Computed values

Task: estimate the r2SCAN result for the (100) surface of tetragonal Al₂Cu₅Pd (P4̄m2, tetragonal).
Answer: γ_surf 1.71 J m-2

Task: estimate the TASK result for tetragonal Rb₄TeO₅ (I4, tetragonal).
Answer: computed energy difference ΔE_g between the smallest direct and fundamental band gaps in TASK 0.00 eV

Q: What does r2SCAN give for cubic OsTaSb (F4̄3m, cubic)?
A: The volume is 19.8 Å³ per atom.

Q: What does linear response in r²SCAN give for rhombohedral Pd₃Se₈ (R3̄, rhombohedral)?
A: The λ is 0.60.

Task: estimate the r2SCAN result for rhombohedral AlLu₃O₆ (R3̄, rhombohedral).
Answer: r2SCAN phonon thermal conductivity in the a direction at room temperature from Boltzmann transport theory 11.96 W/mK, b-axis lattice thermal conductivity at room temperature from the Boltzmann transport equation with r2SCAN 11.96 W/mK, lattice thermal conductivity κ_L in the c direction at room temperature from the phonon BTE with the r2SCAN functional 10.62 W/mK, thermal-conductivity-weighted median phonon mean free path at room temperature from r2SCAN BTE calculations 127.7 nm, isotopically pure average lattice thermal conductivity at room temperature (r2SCAN, BTE) 11.52 W/mK and Γ_4ph/Γ_total of heat-carrying phonons at room temperature (r2SCAN, BTE) 2.1 %

Task: estimate the r2SCAN result for hexagonal Ru₇Co (P6̄m2, hexagonal).
Answer: ΔE_f 0.08 eV atom⁻¹

Task: estimate the r²SCAN+U+rVV10 result for orthorhombic Ca₂PN₃ (Cmce, orthorhombic).
Answer: magnetic moment per atom 0.00 μ_B/atom

Task: estimate the r²SCAN+rVV10 result for the (221) surface of triclinic Cd₂Na₁₃ (P1̄, triclinic).
Answer: workfunction 2.95 eV